Relaxed structures from a DFT study of these cases:
- P on Si's site with added H near the interface of Si3N4 on Si(001)
- P on Si's site near the interface of Si3N4 on Si(001)

They can include metastable forms and reference structures, such as a clean host or a free molecule. Learned potentials proposed many of the starting structures, and made any amorphous part.

A periodic cell (H19N72PSi162), relaxed in HSE06:
254
Lattice="11.5491 0 0 0 11.5491 0 0.5542 0.4135 28.1478" pbc="T T T"
N 6.864 3.527 0.037
Si 6.562 8.938 0.034
N 11.409 5.001 0.098
N 6.558 10.626 0.13
H 0.078 5.98 0.23
N 4.04 3.94 0.468
N 4.158 0.222 0.578
Si 9.71 0.445 0.807
Si 9.928 4.54 0.977
Si 9.715 8.463 0.973
Si 2.484 3.463 1.14
Si 5.64 3.799 1.214
Si 2.55 11.521 1.239
Si 2.819 7.726 1.345
Si 5.645 11.406 1.413
Si 5.213 7.832 1.556
Si 9.963 2.363 2.217
Si 2.125 5.663 2.344
Si 9.771 6.381 2.37
Si 5.885 5.807 2.511
Si 9.627 10.2 2.487
Si 5.988 1.915 2.575
Si 2.167 9.643 2.584
Si 2.266 1.811 2.702
Si 5.713 9.677 2.936
Si 8.032 2.167 3.721
Si 0.183 6.06 3.7
Si 0.199 2.157 3.785
Si 7.874 6.054 3.77
Si 0.098 9.887 3.768
Si 3.963 5.778 3.887
Si 7.821 9.852 3.956
Si 4.143 1.939 4.053
Si 3.838 9.743 4.227
Si 0.176 4.117 5.11
Si 7.924 4.084 5.114
Si 0.163 7.931 5.142
Si 0.162 0.234 5.186
Si 7.889 0.28 5.22
Si 7.849 7.891 5.241
Si 4.04 3.935 5.3
Si 3.946 7.706 5.319
Si 3.999 0.135 5.491
Si 9.82 4.072 6.516
Si 9.807 0.197 6.588
Si 2.056 4.044 6.563
Si 6.014 4.04 6.555
Si 5.927 7.849 6.599
Si 2.016 7.858 6.614
Si 9.803 7.871 6.555
Si 2.005 0.218 6.682
Si 6.007 0.201 6.675
Si 9.804 2.162 7.91
Si 9.798 5.961 7.94
Si 9.802 9.793 7.938
Si 2.029 2.167 7.983
Si 5.969 2.157 7.973
Si 2.045 5.945 7.962
Si 5.96 5.939 7.954
Si 2.06 9.786 7.967
Si 5.967 9.776 7.964
Si 4 2.168 9.287
Si 7.901 2.16 9.306
Si 11.675 2.168 9.344
Si 11.698 5.95 9.337
Si 4.005 5.972 9.282
Si 7.87 5.958 9.318
Si 4.014 9.799 9.293
Si 7.883 9.779 9.323
Si 11.707 9.771 9.341
Si 4.008 0.204 10.593
Si 7.877 0.211 10.614
Si 11.703 0.198 10.624
Si 3.996 4.081 10.672
Si 7.87 4.061 10.713
Si 11.702 4.075 10.738
Si 11.711 7.847 10.732
Si 4.012 7.874 10.681
Si 7.859 7.863 10.703
Si 5.93 0.259 11.937
Si 2.093 0.229 11.952
Si 5.907 4.085 12.043
Si 9.79 11.696 11.974
Si 2.105 4.101 12.079
Si 9.785 4.069 12.092
Si 9.767 7.808 12.074
Si 2.111 7.861 12.091
Si 5.923 7.905 12.072
Si 2.145 2.13 13.347
Si 9.807 2.068 13.303
Si 9.743 9.768 13.336
Si 2.052 9.876 13.316
Si 5.934 9.928 13.314
Si 5.849 2.14 13.361
Si 9.778 5.942 13.547
Si 5.941 5.975 13.466
Si 2.144 5.966 13.557
Si 7.841 2.026 14.551
Si 11.757 2.031 14.624
Si 3.981 10.11 14.616
Si 11.668 9.732 14.664
Si 7.833 9.779 14.702
Si 3.968 2.258 14.854
Si 7.812 5.875 14.906
Si 11.733 5.928 14.905
Si 4.112 6.043 14.956
Si 4.136 8.251 15.932
Si 7.816 11.749 15.98
Si 11.542 11.662 15.965
Si 7.89 3.762 16.074
Si 11.737 3.849 16.078
Si 7.761 7.894 16.148
Si 3.856 0.344 16.24
Si 11.807 7.928 16.198
Si 4.105 4.098 16.42
H 9.644 9.793 17.13
Si 9.821 3.162 17.279
Si 9.741 8.3 17.306
Si 2.337 8.522 17.331
Si 9.688 0.686 17.355
Si 5.949 11.733 17.416
Si 2.013 3.85 17.55
Si 5.887 8.551 17.464
P 1.717 11.566 17.455
Si 6.18 3.277 17.639
H 2.4 2.503 18.019
N 2.045 10.079 18.163
N 6.036 10.153 18.184
N 6.237 1.596 18.454
N 2.747 7.35 18.533
N 0.995 0.842 18.602
N 5.623 7.372 18.709
H 6.367 6.687 18.796
N 9.793 4.007 18.853
H 11.579 7.236 18.933
H 6.777 10.116 18.894
N 6.646 4.351 18.966
N 1.312 4.672 18.971
Si 4.168 6.817 19.409
N 4.003 5.086 19.464
N 11.105 9.867 19.487
Si 9.89 11.122 19.511
Si 1.358 7.322 19.573
Si 9.821 8.676 19.619
Si 8.23 4.066 19.678
Si 11.333 4.21 19.72
Si 1.227 10.171 19.783
N 8.695 9.992 20.093
Si 0.579 1.164 20.2
Si 6.405 1.702 20.223
Si 5.363 4.293 20.212
Si 2.451 4.936 20.312
N 1.702 8.752 20.507
N 10.501 0.694 20.597
N 7.817 2.625 20.619
N 0.451 2.831 20.572
N 5.101 2.701 20.73
H 9.9 1.448 20.914
N 1.747 6.373 20.892
H 3.992 10.238 20.931
N 9.312 7.725 20.996
N 1.559 11.452 20.96
N 8.409 5.04 21.094
H 6.106 8.632 21.099
N 10.973 5.021 21.244
N 4.169 7.172 21.182
N 6 0.553 21.504
Si 2.606 7.771 21.543
H 6.524 5.785 21.609
Si 8.348 9.171 21.604
N 5.784 5.099 21.677
Si 9.629 6.122 21.689
N 3.088 4.368 21.825
N 6.624 9.198 21.768
N 4.008 10.385 21.939
Si 11.26 3.447 21.998
Si 8.303 3.586 22
Si 4.894 1.773 22.175
Si 4.286 5.704 22.215
Si 5.72 10.565 22.311
Si 2.663 11.443 22.307
N 3.189 1.552 22.392
N 9.785 2.773 22.381
H 11.603 8.761 22.5
Si 2.52 3.085 22.836
H 11.032 11.53 22.819
N 11.325 7.961 23.053
N 2.429 8.106 23.134
N 0.83 3.012 23.181
N 8.979 9.52 23.228
N 9.313 6.397 23.424
N 8.004 3.796 23.711
N 5.455 2.017 23.828
Si 9.834 8.07 23.829
N 10.904 11.501 23.83
N 8.237 0.933 23.87
Si 9.116 2.404 23.905
N 4.227 5.937 23.919
Si 1.125 7.429 23.936
N 2.131 10.836 23.889
N 6.074 10.811 24.019
N 1.38 5.787 24.09
Si 9.24 11.062 24.184
H 4.443 7.918 24.272
N 3.08 3.511 24.38
Si 2.681 9.244 24.365
Si 6.603 0.87 24.459
H 0.614 5.274 24.513
Si 8.407 5.312 24.482
Si 2.838 5.189 24.746
N 4.313 8.812 24.733
Si 12.002 2.741 24.819
Si 0.802 11.53 24.802
N 7.054 6.28 24.893
Si 5.502 5.625 25.02
N 10.297 2.515 25.06
Si 4.469 2.777 25.072
N 1.407 8.42 25.344
Si 5.576 9.761 25.304
N 1.291 1.484 25.542
N 10.104 8.39 25.556
N 5.233 4.126 25.789
N 11.964 4.084 25.883
N 8.807 10.822 25.859
N 9.126 4.873 26.017
N 6.585 1.001 26.2
Si 10.328 3.718 26.246
N 11.884 10.707 26.17
N 3.929 1.714 26.317
N 6.992 8.824 26.291
Si 11.664 9.03 26.271
Si 6.779 7.057 26.447
Si 8.826 9.213 26.357
N 2.821 5.33 26.487
N 4.774 10.566 26.544
N 5.205 6.5 26.567
Si 2.31 1.708 26.942
Si 5.046 0.624 27.007
H 4.056 10.028 27.005
Si 8.008 11.924 27.039
Si 4.445 5.05 27.068
Si 1.425 4.562 27.152
H 10.289 3.24 27.63
Si 8.589 5.071 27.681
N 7.798 6.572 27.697
Si 11.999 11.065 27.843
N 9.041 1.313 27.906
N 2.069 3.176 27.936
N 11.604 9.239 28.04
N 2.035 11.881 28.004
H 7.752 2.973 28.129
H 8.394 7.305 28.069
H 2.995 8.327 28.064
N 8.844 8.988 28.066

A periodic cell (H19N72PSi162), relaxed in HSE06:
254
Lattice="11.5491 0 0 0 11.5491 0 0.5542 0.4135 28.1478" pbc="T T T"
N 6.875 3.539 0.034
Si 6.56 8.95 0.035
N 11.411 5.019 0.13
N 6.545 10.636 0.121
H 0.095 5.992 0.285
N 4.048 3.94 0.476
N 4.154 0.224 0.58
Si 9.711 0.455 0.802
Si 9.921 4.56 0.991
Si 9.722 8.48 0.958
Si 2.495 3.458 1.154
Si 5.652 3.797 1.215
Si 2.548 11.514 1.237
Si 2.829 7.71 1.344
Si 5.641 11.406 1.414
Si 5.221 7.824 1.553
Si 9.97 2.361 2.216
Si 2.138 5.647 2.351
Si 9.78 6.394 2.379
Si 5.897 5.798 2.512
Si 9.645 10.2 2.487
Si 6 1.905 2.571
Si 2.178 9.625 2.578
Si 2.277 1.793 2.704
Si 5.725 9.667 2.931
Si 8.045 2.137 3.719
Si 0.196 6.035 3.701
Si 0.209 2.125 3.781
Si 7.887 6.032 3.773
Si 0.114 9.858 3.767
Si 3.979 5.75 3.889
Si 7.837 9.825 3.95
Si 4.157 1.905 4.052
Si 3.851 9.711 4.224
Si 0.199 4.08 5.101
Si 7.944 4.051 5.108
Si 0.184 7.9 5.143
Si 0.181 0.198 5.187
Si 7.908 0.245 5.22
Si 7.867 7.863 5.241
Si 4.061 3.899 5.295
Si 3.965 7.673 5.319
Si 4.019 0.098 5.492
Si 6.035 3.991 6.548
Si 9.847 4.014 6.5
Si 9.827 0.143 6.59
Si 2.078 3.994 6.556
Si 2.038 7.812 6.615
Si 5.947 7.804 6.599
Si 9.825 7.821 6.55
Si 2.027 0.17 6.684
Si 6.029 0.151 6.677
Si 9.834 2.109 7.905
Si 5.989 5.884 7.946
Si 9.837 5.895 7.916
Si 9.825 9.733 7.942
Si 2.058 2.116 7.983
Si 5.996 2.108 7.97
Si 2.074 5.888 7.954
Si 2.086 9.734 7.972
Si 5.991 9.723 7.968
Si 4.03 2.108 9.288
Si 7.932 2.097 9.299
Si 11.705 2.103 9.343
Si 4.034 5.904 9.274
Si 7.916 5.866 9.285
Si 11.728 5.878 9.325
Si 0.183 9.703 9.345
Si 4.041 9.732 9.299
Si 7.906 9.697 9.329
Si 4.042 11.688 10.593
Si 7.917 11.691 10.598
Si 11.734 11.679 10.624
Si 4.029 4.019 10.675
Si 7.907 3.991 10.711
Si 11.735 4.008 10.737
Si 7.906 7.742 10.676
Si 4.045 7.794 10.679
Si 11.744 7.764 10.724
Si 5.978 11.711 11.92
Si 5.943 4 12.045
Si 5.98 7.73 12.038
Si 9.82 11.625 11.971
Si 2.126 11.698 11.95
Si 2.138 4.027 12.082
Si 9.821 3.996 12.094
Si 9.801 7.718 12.065
Si 2.139 7.772 12.088
Si 6.082 9.757 13.196
Si 5.894 2.048 13.343
Si 9.846 1.994 13.307
Si 2.174 2.051 13.341
Si 9.805 9.684 13.315
Si 2.106 9.786 13.303
Si 5.924 5.843 13.532
Si 2.161 5.881 13.574
Si 9.8 5.865 13.556
Si 4.153 9.843 14.434
Si 7.878 1.97 14.551
Si 11.793 1.99 14.634
Si 7.905 9.687 14.683
Si 11.714 9.694 14.659
Si 4.012 2.107 14.826
Si 7.836 5.797 14.923
Si 11.753 5.881 14.922
Si 4.066 5.842 15.063
Si 4.179 8.111 15.925
Si 7.925 11.674 15.95
Si 4.136 11.6 15.96
Si 11.724 11.615 15.97
Si 7.865 3.695 16.096
Si 11.71 3.807 16.097
Si 7.813 7.823 16.16
Si 11.839 7.9 16.195
Si 3.977 3.796 16.57
P 2.177 11.323 16.987
H 9.683 9.794 17.079
Si 9.79 0.676 17.296
Si 9.808 3.156 17.309
Si 9.782 8.309 17.313
Si 2.375 8.486 17.31
Si 6.072 11.64 17.401
Si 5.928 8.462 17.456
Si 6.145 3.185 17.653
Si 1.78 3.571 17.784
N 2.153 10.046 18.131
H 2.144 1.339 18.186
N 6.1 10.066 18.178
N 6.259 1.512 18.463
N 2.765 7.333 18.535
N 1.667 2.089 18.703
N 5.646 7.305 18.72
H 6.357 6.584 18.78
N 9.779 4.02 18.89
N 6.607 4.312 18.949
H 11.581 7.309 18.946
H 6.823 10.024 18.902
N 1.236 4.762 18.973
Si 4.17 6.789 19.411
N 11.197 9.944 19.437
Si 10.016 11.217 19.44
N 3.962 5.066 19.471
Si 1.373 7.344 19.563
Si 9.878 8.772 19.619
Si 8.193 4.082 19.677
Si 1.33 10.186 19.705
Si 11.284 4.345 19.797
Si 0.826 1.514 20.107
N 8.827 10.143 20.139
Si 6.404 1.693 20.229
Si 5.326 4.279 20.202
N 10.735 0.947 20.267
Si 2.404 4.94 20.328
H 10.09 1.699 20.484
N 1.738 8.79 20.498
N 7.802 2.647 20.632
N 5.079 2.688 20.706
N 0.499 3.067 20.725
N 1.681 11.601 20.702
N 1.734 6.401 20.896
H 4.025 10.257 20.886
N 9.302 7.818 20.979
N 8.356 5.089 21.08
H 6.148 8.666 21.076
N 4.176 7.172 21.181
N 10.904 5.157 21.306
N 5.998 0.585 21.532
Si 2.619 7.783 21.531
H 6.504 5.758 21.593
Si 8.38 9.271 21.593
N 5.758 5.08 21.672
Si 9.548 6.21 21.686
N 6.653 9.273 21.716
N 3.067 4.401 21.847
N 4.004 10.419 21.892
Si 8.277 3.633 22.002
Si 11.224 3.59 22.097
Si 4.875 1.806 22.175
Si 4.274 5.709 22.222
Si 2.66 11.499 22.199
Si 5.716 10.598 22.303
N 3.156 1.601 22.384
N 9.769 2.832 22.387
H 11.598 8.777 22.483
H 11.007 11.638 22.811
Si 2.487 3.131 22.862
N 11.31 7.992 23.053
N 2.42 8.118 23.116
N 0.803 3.092 23.248
N 8.982 9.585 23.228
N 9.248 6.475 23.417
N 7.983 3.849 23.716
N 5.432 2.045 23.83
Si 9.818 8.124 23.824
N 2.08 10.87 23.776
N 10.885 11.577 23.819
N 8.221 0.98 23.873
Si 9.097 2.456 23.91
N 4.213 5.964 23.928
Si 1.115 7.457 23.929
N 6.066 10.837 24.013
N 1.36 5.818 24.13
Si 9.228 11.116 24.187
H 4.417 7.949 24.258
Si 2.664 9.29 24.311
N 3.074 3.542 24.399
Si 6.587 0.899 24.455
Si 8.381 5.367 24.485
H 0.603 5.319 24.588
N 4.296 8.857 24.695
Si 2.827 5.218 24.767
Si 0.797 11.572 24.766
Si 11.978 2.77 24.865
N 7.026 6.319 24.905
Si 5.482 5.657 25.034
N 10.269 2.555 25.078
Si 4.46 2.806 25.084
N 1.406 8.472 25.316
Si 5.562 9.787 25.295
N 1.292 1.507 25.543
N 10.097 8.426 25.547
N 5.228 4.154 25.801
N 11.942 4.103 25.934
N 8.801 10.854 25.858
N 9.117 4.934 26.013
N 11.888 10.741 26.138
N 6.574 1.02 26.199
Si 11.661 9.066 26.247
N 3.926 1.736 26.326
Si 10.296 3.76 26.259
N 6.982 8.851 26.29
Si 8.819 9.242 26.354
N 2.813 5.347 26.51
Si 6.76 7.087 26.459
N 4.754 10.588 26.531
N 5.184 6.53 26.584
Si 5.04 0.639 27.01
Si 2.309 1.725 26.95
H 4.036 10.047 26.991
Si 7.996 11.944 27.04
Si 4.44 5.069 27.086
Si 1.422 4.579 27.186
H 10.203 3.263 27.633
Si 8.583 5.105 27.686
N 7.778 6.598 27.71
Si 11.994 11.089 27.818
N 9.027 1.323 27.919
N 2.069 3.184 27.953
N 11.6 9.269 28.012
N 2.033 11.889 28
H 7.774 2.988 28.124
H 8.381 7.329 28.075
H 2.996 8.304 28.064
N 8.844 9.008 28.06

A periodic cell (H18N72PSi162, charge +1), relaxed in r2SCAN:
253
Lattice="11.5491 0 0 0 11.5491 0 0.5542 0.4135 28.1478" pbc="T T T"
N 6.86 3.529 0.029
Si 6.566 8.949 0.049
N 11.403 5.027 0.089
N 6.559 10.638 0.124
H 0.106 5.992 0.268
N 4.039 3.938 0.465
N 4.159 0.222 0.574
Si 9.717 0.456 0.801
Si 9.925 4.555 0.979
Si 9.721 8.466 0.974
Si 2.48 3.463 1.146
Si 5.641 3.799 1.215
Si 2.551 11.52 1.24
Si 2.812 7.726 1.328
Si 5.648 11.414 1.415
Si 5.209 7.832 1.546
Si 9.968 2.369 2.22
Si 2.123 5.665 2.345
Si 9.767 6.387 2.376
Si 5.883 5.808 2.51
Si 9.63 10.204 2.486
Si 5.991 1.918 2.579
Si 2.162 9.638 2.578
Si 2.266 1.807 2.707
Si 5.715 9.677 2.931
Si 8.034 2.163 3.727
Si 0.181 6.055 3.702
Si 0.199 2.148 3.792
Si 7.871 6.051 3.773
Si 0.096 9.883 3.77
Si 3.964 5.772 3.889
Si 7.823 9.848 3.955
Si 4.144 1.931 4.058
Si 3.838 9.733 4.223
Si 0.177 4.11 5.113
Si 7.925 4.08 5.119
Si 0.161 7.925 5.144
Si 0.16 0.223 5.196
Si 7.889 0.271 5.227
Si 7.848 7.886 5.244
Si 4.043 3.928 5.305
Si 3.945 7.698 5.322
Si 4.001 0.122 5.495
Si 9.821 4.061 6.52
Si 9.803 0.18 6.603
Si 2.057 4.033 6.565
Si 6.016 4.033 6.564
Si 2.015 7.845 6.615
Si 5.927 7.837 6.603
Si 9.802 7.858 6.557
Si 2.007 0.202 6.689
Si 6.008 0.186 6.686
Si 9.804 2.152 7.918
Si 9.802 5.949 7.944
Si 5.972 2.148 7.982
Si 2.032 2.154 7.985
Si 2.046 5.932 7.963
Si 5.964 5.932 7.967
Si 2.06 9.767 7.974
Si 5.967 9.756 7.975
Si 9.798 9.769 7.953
Si 4 2.156 9.293
Si 7.903 2.152 9.32
Si 11.679 2.153 9.348
Si 7.88 5.948 9.329
Si 11.702 5.932 9.341
Si 4.001 5.957 9.288
Si 7.877 9.74 9.343
Si 4.012 9.774 9.303
Si 11.709 9.745 9.351
Si 4.01 0.186 10.59
Si 7.884 0.185 10.604
Si 11.707 0.177 10.622
Si 3.991 4.069 10.681
Si 7.873 4.06 10.729
Si 11.706 4.06 10.745
Si 4.008 7.848 10.698
Si 11.717 7.819 10.747
Si 7.865 7.827 10.753
Si 2.096 0.206 11.949
Si 5.94 0.226 11.919
Si 9.794 11.673 11.966
Si 2.102 4.083 12.095
Si 5.899 4.08 12.052
Si 9.795 4.068 12.104
Si 2.111 7.828 12.117
Si 5.904 7.834 12.108
Si 9.794 7.79 12.118
Si 9.798 2.049 13.278
Si 2.138 2.102 13.344
Si 5.868 2.117 13.322
Si 2.064 9.857 13.319
Si 5.967 9.883 13.282
Si 9.789 9.77 13.364
Si 2.136 5.932 13.601
Si 5.877 5.912 13.561
Si 9.795 5.921 13.599
Si 7.841 2.022 14.532
Si 11.733 2.028 14.6
Si 4.024 10.017 14.571
Si 7.852 9.739 14.681
Si 11.715 9.77 14.72
Si 3.999 2.201 14.801
Si 7.804 5.848 14.923
Si 11.76 5.927 14.986
Si 4.022 5.927 15.112
Si 7.824 11.72 15.921
Si 4.133 8.22 15.971
Si 11.61 11.721 16.028
Si 3.985 0.281 16.137
Si 7.864 3.745 16.076
Si 11.711 3.795 16.098
Si 7.768 7.869 16.148
Si 11.826 7.976 16.253
Si 4.01 3.814 16.578
H 9.607 9.793 17.14
Si 9.655 0.687 17.311
Si 9.792 3.16 17.284
Si 9.731 8.304 17.315
Si 2.354 8.674 17.364
Si 6.012 11.702 17.423
P 1.94 11.782 17.388
Si 5.914 8.533 17.474
Si 6.183 3.222 17.651
Si 1.825 3.325 17.702
N 6.059 10.134 18.203
N 2.08 10.316 18.234
N 1.616 1.573 18.443
N 6.285 1.553 18.463
N 2.785 7.458 18.534
N 5.67 7.378 18.744
H 6.394 6.665 18.803
N 9.814 4.001 18.868
N 6.661 4.34 18.945
N 1.358 4.502 18.936
H 11.599 7.185 18.88
H 6.776 10.096 18.939
N 4.03 5.108 19.426
Si 4.193 6.841 19.409
N 11.124 9.89 19.437
Si 9.907 11.145 19.416
Si 1.367 7.344 19.525
Si 9.812 8.703 19.622
Si 8.237 4.069 19.674
Si 11.34 4.241 19.752
Si 1.222 10.165 19.809
Si 0.76 1.34 20.07
N 8.739 10.064 20.128
N 10.651 0.857 20.242
Si 6.428 1.689 20.227
Si 5.381 4.308 20.191
Si 2.488 4.9 20.261
H 10.036 1.638 20.447
N 1.663 8.748 20.518
N 7.841 2.617 20.608
N 0.512 2.908 20.637
N 5.118 2.711 20.702
N 1.755 6.343 20.799
N 1.59 11.536 20.819
H 4.018 10.275 20.867
N 9.299 7.75 20.987
N 8.41 5.044 21.088
H 6.123 8.651 21.055
N 4.165 7.181 21.179
N 10.972 5.057 21.26
N 6.002 0.56 21.504
Si 2.589 7.736 21.524
H 6.534 5.8 21.607
Si 8.349 9.203 21.614
N 5.792 5.114 21.662
Si 9.613 6.143 21.688
N 6.624 9.212 21.743
N 3.101 4.381 21.806
N 3.997 10.4 21.881
Si 11.264 3.477 22.038
Si 8.316 3.583 21.995
Si 4.899 1.796 22.16
Si 4.297 5.712 22.216
Si 2.669 11.476 22.246
Si 5.71 10.57 22.299
N 3.183 1.578 22.354
N 9.799 2.766 22.373
H 11.596 8.8 22.536
Si 2.52 3.11 22.834
H 11.034 11.556 22.803
N 11.312 7.968 23.042
N 2.412 8.089 23.106
N 0.836 3.033 23.205
N 8.973 9.53 23.234
N 9.307 6.405 23.42
N 8.007 3.8 23.702
N 5.452 2.032 23.815
Si 9.827 8.075 23.84
N 2.108 10.84 23.809
N 10.901 11.512 23.813
N 8.233 0.937 23.853
Si 9.119 2.404 23.901
N 4.227 5.951 23.916
Si 1.111 7.429 23.93
N 6.061 10.821 24.004
N 1.368 5.786 24.079
H 4.445 7.918 24.241
Si 9.237 11.074 24.183
Si 2.678 9.246 24.321
Si 6.599 0.879 24.447
N 3.094 3.53 24.37
H 0.607 5.274 24.519
Si 8.4 5.317 24.482
Si 2.833 5.204 24.746
N 4.312 8.822 24.685
Si 11.999 2.744 24.835
Si 0.807 11.539 24.78
N 7.054 6.296 24.883
Si 5.505 5.64 25.02
N 10.293 2.507 25.065
Si 4.476 2.795 25.071
N 1.412 8.431 25.323
Si 5.567 9.765 25.291
N 1.305 1.486 25.529
N 10.106 8.393 25.558
N 5.246 4.139 25.79
N 11.957 4.087 25.892
N 8.818 10.834 25.857
N 9.12 4.873 26.012
N 6.585 1.007 26.188
Si 10.318 3.717 26.249
N 11.9 10.711 26.15
N 3.933 1.73 26.313
N 6.991 8.837 26.281
Si 11.673 9.033 26.268
Si 6.779 7.074 26.444
Si 8.826 9.222 26.359
N 2.819 5.34 26.484
N 4.753 10.577 26.519
N 5.201 6.519 26.567
Si 2.314 1.716 26.941
Si 5.043 0.631 27.002
H 4.049 10.033 27.001
Si 8.009 11.937 27.035
Si 4.447 5.064 27.072
Si 1.421 4.576 27.157
H 10.283 3.248 27.631
Si 8.588 5.077 27.682
N 7.801 6.58 27.687
Si 12.005 11.075 27.83
N 9.043 1.329 27.899
N 2.062 3.182 27.935
H 2.985 8.324 28.045
N 11.61 9.245 28.033
N 2.043 11.884 27.995
H 7.752 2.974 28.122
H 8.392 7.308 28.078
N 8.848 9 28.068
